Calculated properties

With HSE, we obtain for Ca2GeSb2 (#36) a theoretical energy gap of 0.51 eV.
With HISS, we obtain for CrB-type zirconium monosilicide (uniaxial strain ∥ [100]: +0.75%) a density of electronic states g(E) within roughly 0.2 eV on either side of the Fermi level of 0.215 states/eV per atom, an average Fermi velocity of 5.671 10⁵ m/s, an E_strained − E_unstrained of 0.521 meV atom⁻¹ and a σ (uniaxial, tension positive) of 1.382 GPa.
With r²SCAN, we obtain for Sr3HfTiO7 (#107) a length of lattice vector a of 4.018 Å, a lattice constant c of 20.58 Å, a density of 6.011 g/cc, a mean NN distance of 2.133 Å, a minimum distance from Ti to its nearest neighbors of 1.925 Å and a largest Ti–ligand distance in the first coordination shell of 2.009 Å.
With HSE, we obtain for SrCdO2 (P4/mmm) (remark: doubtful: it includes the strain energy of another functional's geometry) a formation enthalpy of -1.88 eV per atom.